Simulation summary

Calculations on the reaction Ru(EtCp)2 → Ru(EtCp)* + EtCp* (Ru(EtCp)2 = bis(ethylcyclopentadienyl)ruthenium) on (0001)-oriented Ru with a (2×2) superstructure of hcp-bound O (one O per four surface Ru atoms) (1.01 nm² cell, gas at 10 Pa) with transition-state theory on r2SCAN+rVV10 (remark: this method missed its lab check on sticking probabilities; a structure isn't fully relaxed; crowded by its periodic images; the product can fall back, so it assumes a further step that takes 1 s; the saddle may be that of another motion; with estimated vibrations) yield a log₁₀ of the net reaction rate per surface site (s⁻¹) at 150 °C, side reactions ignored of -6.9, a log₁₀ of the net reaction rate per surface site (s⁻¹) at 250 °C, side reactions ignored of -3.4, a log₁₀ of the net reaction rate per surface site (s⁻¹) at 350 °C, side reactions ignored of -4.4 and a log₁₀ of the net reaction rate per surface site (s⁻¹) at 450 °C, side reactions ignored of -5.7.